According to r2SCAN+rVV10, a shorted capacitor of tetragonal (P4mm) PbTiO3 (001) between Co-ended CoAl(001) electrodes (16 cation planes thick, ending in TiO2 below and PbO above, CsCl-type CoAl strained to fit the film, abrupt single-domain model) (remark: not checked against measurements; carriers spilled into the film in r2SCAN+rVV10, so barriers and fields reflect a pinned band edge, not the interface; sensitive to spin) has a difference between the polarities in the two interfaces' mean electron barrier (polarized up minus down) of 0.22 eV.
At the HSE06 level, a substitutional Mg impurity at the In site paired with an interstitial F atom in bixbyite In2O3 (Ia-3, cubic) (charge -1, spin 1/2, on the In site with 6 O at a mean 2.18 Å, about C1 symmetry, nucleus: F with 2 In at 2.13 to 2.16 Å and 1 O at 2.33 Å, part of the defect, 2.33 Å from the atom with the most spin) (remark: a lower, rearranged state exists; in a test radical the isotropic part was over 25% off the all-electron value) shows an isotropic ¹⁹F hyperfine coupling a of 110 MHz and an axial ¹⁹F hyperfine coupling b (A∥ = a + 2b) of 102 MHz.
At the r2SCAN ΔSCF level, a substitutional Mg impurity at the Hf site paired with a substitutional Ti impurity at the Hf site in monoclinic HfO2 (P2_1/c, monoclinic) (charge 0, atom: O with 1 O at 1.49 Å, 1 Mg at 2.05 Å and 1 Hf at 2.19 Å, 2.0 Å from the defect) (remark: such values missed their lab check) shows a core-level O 1s binding-energy shift (relative to the same site in the perfect crystal) of 2.10 eV, a core-level O 1s binding-energy shift (relative to the mean over O's sites in the perfect crystal) of 1.86 eV, an initial-state part of the O 1s shift (relative to the same site in the perfect crystal) of 1.96 eV and a final-state (screening) part of the O 1s shift (relative to the same site in the perfect crystal) of 0.14 eV.
According to DD-r2SCAN, an interstitial H atom in bromellite (BeO) (M_tot = 0 μ_B at q = +1, M_tot = 1 μ_B at q = 0, metastable state at q = 0) (remark: one charge is never the lowest (negative U)) has a transition level above valence band (+1/0) of 8.09 eV and a transition level below conduction band (+1/0) of 3.62 eV.
At the r2SCAN level, a Ga atom (bonded to 4 O; 3.91 Å from the defect) at an O vacancy holding one H (charge +1; as H on metal; the missing O was bonded to 3 In; nearest metals In at 2.2 Å, In at 2.5 Å, In at 2.6 Å, In at 2.8 Å and Ga at 3.0 Å) in In-Ga-O in the amorphous phase (In:Ga at. ratio 3:1) (remark: such values missed their lab check; a learned potential made the glass) shows a quadrupole coupling C_Q of ⁷¹Ga of 12.1 MHz and a field-gradient asymmetry η of 0.58.
At the PW6B95-D3(BJ)//ωB97X-D3(BJ) level, gaseous Co(Si(OH)3)Cp (remark: a ground state's spin is unsure) shows an energy of the doublet relative to the quartet of 22.9 kJ/mol.
According to ωB97M-V/C-PCM//B3LYP-D4, the aqueous oxidation of the In-P bond of In(OH)2(H2O)-PH2 (a cluster model of InP) by H2O2 (1 further explicit water, etchant at 1 mol/L, multistep oxidation) (remark: this method missed its lab check; in ωB97M-V/SMD it lies below a neighboring minimum, so is no barrier from that side; includes the metal's uptake of water; the metal may hold too few waters) has a Gibbs energy of the third transition state relative to the separated reactants (2 H transfers, 25 °C) of -298.1 kJ/mol.
According to HSE06, Hf on Ga's site next to interstitial O in beta-Ga2O3 (C2/m) (charge 0, spin 1/2, on the Ga site with 6 O at a mean 2.00 Å, about C1 symmetry, nucleus: Ga with 4 O at 1.83 to 1.89 Å, 2.37 Å from the atom with the most spin) (remark: this charge is never the stable one; the isotropic part lacks core polarization) has a principal ⁶⁹Ga hyperfine value (smallest in size) of -40.8 MHz, a principal ⁶⁹Ga hyperfine value (middle in size) of -41.7 MHz and a principal ⁶⁹Ga hyperfine value (largest in size) of -44.8 MHz.
At the r2SCAN level, a periodically ordered alloy containing 1 Ru_Mo per 16 Mo lattice sites in Mo (Im-3m, cubic) (uncharged Mo15Ru ordered cell, symmetry Pm-3m) (remark: good to about 1 Å³) shows a volume change per Ru atom (from the pure host) of -2.0 Å³.
According to ωB97M-V/SMD//B3LYP-D4, OH⁻ attack on an AlCl2(H2O)-OAl(OH)2(H2O) cluster representing Al2O3 with Al–O bond rupture in aqueous medium (3 additional explicit water molecules, 1 M etchant, hydrolysis) (remark: this method missed its lab check; includes the metal's uptake of water; the metal may hold too few waters; forms with a further bridge, which can be much lower, were left out) has a Gibbs energy of the reactant complex relative to the separated reactants (25 °C) of -77.5 kJ/mol, a Gibbs energy of the transition state relative to the separated reactants (Al-O breaks, 25 °C) of -47.6 kJ/mol and a Gibbs energy of the product complex relative to the separated reactants (25 °C) of -71.9 kJ/mol.
According to HSE06, N on S's site in Zn4SeS3 (P-43m) (an ordered alloy) (remark: not converged with the cell's size; a charge may not be stable; the host's gap may be too narrow; not checked against measurements) has a transition level above valence band (+1/0) of 0.03 eV and a transition level below conduction band (+1/0) of 3.00 eV.
According to PBEsol on HSE06 geometries, a Ga antisite on the As site paired with a substitutional N impurity at the As site in zinc-blende AsGa (charge 0, spin 1, about Cs symmetry, nucleus: As with 4 Ga at 2.44 to 2.56 Å, 3.81 Å from the atom with the most spin, mean of 2 alike) (remark: the ground state is unsure) has a quadrupole coupling eQVzz/h of ⁷⁵As of 17.6 MHz and a net spin on the atom (in its Voronoi cell) of 0.038 electrons.
According to PBEsol with a finer k-mesh on r2SCAN+rVV10 geometries, an orthorhombic (Pca2_1) ZrO2(001) ferroelectric capacitor with Ti-terminated TiN(111) electrodes at zero bias (film thickness 10 cation planes, misfit strain taken up by rock-salt TiN, sharp interfaces, no domain walls, P measured from cubic fluorite) (remark: the same calculation in HSE06 missed its lab check; a band edge is near the Fermi level in r2SCAN+rVV10, so carriers may spill into the film; electrons in the film probably pin an interface's barrier) has an electron barrier (interface that the polarization points away from) of 0.77 eV, an electron barrier (interface that the polarization points toward) of 0.21 eV, a hole barrier (interface that the polarization points away from) of 3.10 eV and a hole barrier (interface that the polarization points toward) of 3.65 eV.
At the HSE06 on r2SCAN geometries level, a Zn atom (bonded to 4 O; 3.08 Å from the defect) at interstitial H (charge +1; as a hydroxyl; nearest metals In at 2.5 Å, Zn at 2.5 Å, Zn at 2.5 Å, Ga at 2.8 Å and Zn at 3.1 Å) in InGaZnO4 in the amorphous phase (remark: such values missed their lab check; a learned potential made the glass) shows a quadrupole coupling C_Q of ⁶⁷Zn of -19.1 MHz.
According to rev-vdW-DF2, the step in which adsorbed Ru(C2H5)Cl3 and adsorbed H react to give adsorbed RuCl3 and adsorbed C2H6 on Al/Ru-terminated RuAl(110) (remark: the saddle is only one stage's, and another may be higher; DFT didn't follow the whole path) has a Ru-C distance in the transition state (breaking bond) of 2.26 Å, a C-H distance in the transition state (forming bond) of 1.51 Å, a magnitude of the transition state's imaginary frequency (rigid slab) of 467 cm-1, a net Bader charge on the adsorbate in the transition state of -1.23 e and a zero-point correction to the forward barrier of 0.03 eV.
At the r2SCAN level, an unsupported nanowire of diameter 0.76 nm with its axis along [100], made of AlSc (Pm-3m, cubic) (8 atoms/cell, cell formula Al4Sc4) shows a share of the bulk's bonds lost in the ideal cut (bonds of up to 3.51 Å) of 38 % and a share of undercoordinated atoms in the ideal cut of 100 %.